First-principles data

According to r2SCAN, trigonal MnNiTe2O8 (space group P-3m1, #164) (fixed MnNiSe2O8 cell) has a maximum site-projected spin moment of 4.425 μ_B.
At the rVV10 level, C7H7IN2O (space group P-1) (at 2 GPa) shows a calculated Eg of 3.30 eV.